Computed values

We ran r2SCAN on Sr₇CaSi₄S₁₆ [P1] and found that its formation enthalpy is -1.81 eV atom⁻¹.
We ran r2SCAN on Th(SO4)2 [P4/nnc] and found that its high-frequency dielectric constant ε∞ is 2.78, its min. optical phonon freq. (Γ point) is 81 cm-1 and its maximum phonon frequency ω_max at Γ (with NAC) is 1266 cm-1.
We ran r²SCAN+rVV10 on CdGe5Te6 [Cm] and found that its formation enthalpy is -0.10 eV atom⁻¹.
We ran r2SCAN on LiHfAuZn [F4̄3m] and found that its cell volume per atom is 16.0 A^3/atom.
We ran r2SCAN on hafnium dinitride (HfN₂) [I4/mcm] and found that its formation enthalpy is -0.97 eV atom⁻¹.
When ScMoGe [P4/nmm] is calculated with PBEsol, the formation enthalpy is -0.57 eV atom⁻¹.
We ran r2SCAN on CeCdN2 [R-3m] and found that its ρ is 6.38 g/cm³, its energy above the convex hull of competing phases is 176 meV/atom and its cohesive energy of the solid is 4.41 eV atom⁻¹.
We ran r²SCAN+rVV10 on LaPt₂Al₃ [P6/mmm] and found that its cell volume per atom is 18.4 A^3/atom.